First-principles data

Formula, Space group, Case, Functional, Remark, Result
CaInSb, P63/mmc, at 2 gigapascals, DFT-r2SCAN, -, volume 27.4 Å³/atom
SnSb2Se2Te2, I-4m2, -, DFT-r2SCAN, -, E_f -0.11 eV per atom
HfSTe, F-43m, -, AM05, -, volume 27.0 Å³/atom
MoPSb, Cmc21, -0.8% biaxial strain parallel to (100), DFT-PBEsol, -, volume 17.3 Å³/atom
Pb2SeTe, -, 2D sheet, DFT-PBEsol, doubtful, electron affinity 3.51 eV
CaIrAu, Imma, -, optPBE-vdW, -, reflectivity R(λ = 589 nm) 59.81 %; refractive index at a wavelength of 589 nm 2.636; absorption index k at 589 nm 3.608; refractive index at a wavelength of 193 nm 1.638; absorption index k at 193 nm 1.470
monoclinic CBr4, C2/c, at 8 GPa, HSE06+D3(BJ), -, lowest optical phonon frequency at Γ (imaginary shown as negative) 30.35 1/cm
TiCo3Ni2, Amm2, -, DFT-PBEsol, -, density of states within about 0.2 eV of the Fermi energy 1.159 states/eV per atom; spin polarisation of the electronic states near the Fermi level -43.50 %; maximum local spin moment 1.306 μ_B